B1 CrC, biaxial ε$_{∥}$ = -0.8%, (110) plane; SOGGA; lowest optical phonon at the zone centre (negative if imaginary): 494.9 cm⁻¹
InCuHgSiS$_{4}$ (I$\bar{4}$, tetragonal), lattice fixed to that of AgCuHgSiS$_{4}$; PBEsol; lowest optical phonon at the zone centre (negative if imaginary): -54.97 cm⁻¹
PdAuZn (Cm, monoclinic), under biaxial strain of -2.25% in the (001) plane, other dimensions fixed; PBEsol; lowest optical phonon at the zone centre (negative if imaginary): 83.67 cm⁻¹
Mo$_{2}$IrZn (P4/mmm, tetragonal), lattice fixed to that of Fe$_{2}$IrZn; HSE06; lowest optical phonon at the zone centre (negative if imaginary): 119.2 cm⁻¹
Mg3Pd6Ag2Au (C2/m), +1.6% biaxial strain in the (001) plane, other dimensions held; SevenNet-l3i5 (machine-learned potential); lowest optical phonon at the zone centre (negative if imaginary): 56.24 cm⁻¹
CuSn$_{2}$GaO$_{4}$ (C2/m, monoclinic), uniaxially strained by +3% along [001], zero transverse strain; HSE06; lowest optical phonon at the zone centre (negative if imaginary): 67.46 cm⁻¹
Al$_{6}$N$_{5}$P (P31m, trigonal), biaxial ε$_{∥}$ = -1.2%, (0001) plane; PBEsol; lowest optical phonon at the zone centre (negative if imaginary): 193.1 cm⁻¹; mean lattice thermal conductivity at 300 K: 75.90 W/(m K); lattice thermal conductivity across the c axis at 300 K: 73.91 W/(m K); lattice thermal conductivity along the c axis at 300 K: 79.89 W/(m K); mean lattice thermal conductivity at 300 K with a single isotope of each element: 75.93 W/(m K)
Sr$_{5}$MgS$_{6}$ (C2/m, monoclinic), uniaxial [010] strain of +2.4%; PBEsol; lowest optical phonon at the zone centre (negative if imaginary): 90.22 cm⁻¹
Ag$_{2}$O$_{3}$ (Fdd2, orthorhombic), uniaxially strained by +3% along [001], zero transverse strain; SevenNet-l3i5+D3(BJ) (machine-learned potential); lowest optical phonon at the zone centre (negative if imaginary): 91.37 cm⁻¹
brownmillerite Sr$_{2}$In$_{2}$O$_{5}$, biaxial ε$_{∥}$ = +2.4%, (100) plane; r2SCAN; lowest optical phonon at the zone centre (negative if imaginary): 81.21 cm⁻¹; mean electronic relative permittivity: 3.892; long-wavelength refractive index (mean over directions): 1.973
ReTiMo$_{2}$Te$_{8}$ (Pmm2, orthorhombic); r2SCAN+rVV10; lowest optical phonon at the zone centre (negative if imaginary): 24.03 cm⁻¹
MgHg$_{2}$Te$_{3}$ (Imm2, orthorhombic); PBEsol; lowest optical phonon at the zone centre (negative if imaginary): 22.93 cm⁻¹